[rev-vdW-DF2] ZrCp(NMe2)3 adsorbed on TiN(111), with a full layer of O in the places of the next N, coverage 0.68 per nm², intact (remark: an idealized termination; a bond of the surface opens): shortest bond from adsorbate N to surface Ti = 2.04 Å